Calculated properties

Compound & Case & Method & Remark & +4/+2 trap level above the valence band edge of amorphous In2O3 [eV] \\
\hline
N_O + H near the interface of amorphous HfO2 on amorphous In2O3 & 5.5 Å into the amorphous In2O3 from interface 1 & DFT (r2SCAN) & one site in one model; one charge is only metastable; the glass itself may hold the carrier; the passivant doesn't stay bonded at the defect; includes a wider rearrangement of the stack; an unsure charge correction; the same calculation in HSE06 missed its lab check & 1.87 \\